First-principles data

formula, method, remark, "E_th (thermochemical, 0 K) [eV]"
gas-phase dissociative electron attachment e⁻ + Zr(SiH3)(NMe2)3 → Zr(NMe2)3 + SiH3⁻, B2GP-PLYP-D3(BJ)//ωB97X-D3(BJ), not checked against measurements, 1.71
gas-phase EI fragmentation CrOCl4 + e⁻ → [CrOCl3]⁺ + Cl + 2e⁻, CCSD(T)//ωB97X-D3(BJ), not checked against measurements; some of this molecule's thresholds have a large triples correction, 10.18